{"formula": "SrAu2SnSe4", "sg": "I222", "xc": "r2SCAN, averaged at 300 K, over all directions", "average effective mass of holes [m₀]": 0.61}